{"formula": "Cu4Ti3O8", "sg": "R-3m", "case": "reaction: anode_Li", "xc": "the RPA on a reaction (on r2SCAN's orbitals, with some energies from r2SCAN)", "remark": "from its rivals", "mean voltage with Li down to 0.05 V by the RPA [V]": 1.12}
{"formula": "Sc2ZrS4", "sg": "Cmmm, No. 65", "case": "reaction: anode_Li", "xc": "the RPA on a reaction (on r2SCAN's orbitals, with some energies from r2SCAN+rVV10)", "remark": "from its rivals", "mean voltage with Li down to 0.05 V by the RPA [V]": 0.54}
{"formula": "YCuS2", "sg": "P21/c", "xc": "the RPA on a reaction (on r2SCAN's orbitals)", "mean voltage with Li down to 0.05 V by the RPA [V]": 0.80}
{"formula": "TaNb2O8", "sg": "P-1", "case": "reaction: anode_Li", "xc": "the RPA on a reaction (on r2SCAN's orbitals, with some energies from r2SCAN)", "remark": "from its rivals", "mean voltage with Li down to 0.05 V by the RPA [V]": 1.21}